Formula  Space group  System  Functional  Result  experiment
L12 Ir₃Ti  -  at a pressure of 2 GPa  r2SCAN  cell parameter a 3.843 Å; volumetric mass density 18.27 g/cc; average nearest-neighbor distance ⟨dNN⟩ 2.717 Å; ⟨dNN⟩ (Ti site, 12-fold coordination) 2.717 Å  Ir3Ti (AuCu3 type, Pm-3m) at ambient pressure: a = 3.85 Å
SnCuNb₂  P4/mmm  -  HSE12s  theoretical energy gap 0.00 eV  -